crystal & symmetry & case & theory & formation energy [eV/atom] & lab value \\
\hline
trigonal TlMoO$_{4}$ & P$\bar{3}$m1 & non-spin-polarized & r²SCAN & -1.69 & - \\
orthorhombic NiRuTaTe$_{2}$ & Pnma & - & r2SCAN+rVV10 & -0.34 & - \\
monoclinic Fe$_{3}$W$_{7}$N$_{12}$ & C2/m & - & GGA-PBEsol & -0.47 & - \\
trigonal CaAc$_{2}$Te$_{2}$F$_{4}$ & P$\bar{3}$m1 & - & HSE & -3.39 & - \\
CsCaBi & Pnma & - & r²SCAN & -0.85 & - \\
rhombohedral Zr$_{3}$Te$_{4}$ & R$\bar{3}$m & - & r2SCAN+rVV10 & -0.98 & - \\
monoclinic Na$_{6}$Ge$_{2}$O$_{7}$ & C2 & - & r²SCAN & -1.88 & - \\
SrGdAgS3 & C2/m & - & r2SCAN+rVV10 & -1.82 & - \\
LaCuP & P63/mmc & - & r²SCAN & -1.13 & - \\
Ra3PbO & Pm-3m & - & r²SCAN & -1.41 & - \\
orthorhombic LiSc$_{2}$GeSi & Cmmm & - & GGA-PBE & -0.65 & - \\
orthorhombic Cs$_{3}$Pd$_{6}$Te$_{2}$Se$_{6}$ & Amm2 & - & r²SCAN & -0.71 & - \\
tetragonal K$_{4}$MnTe$_{2}$Cl$_{2}$ & P4$_{2}$/mmc & - & r2SCAN+rVV10 & -1.58 & - \\
Cs2LiCo(CN)6 & Fm-3m & - & r²SCAN & -0.26 & - \\
cubic mercuric bromide (HgBr$_{2}$) & Pa$\bar{3}$ & - & r2SCAN+rVV10 & -0.50 & HgBr2 (orthorhombic, Cmc21): formation enthalpy -170.7 kJ/mol, or -0.5897 eV/atom (298.15 K) \\
MnNiSi & Pnma & - & r²SCAN & -0.53 & - \\